Calculated properties

PBEsol gives a B1 scandium nitride(001) slab (6.7 Å film) a VBM depth below vacuum of 3.54 eV.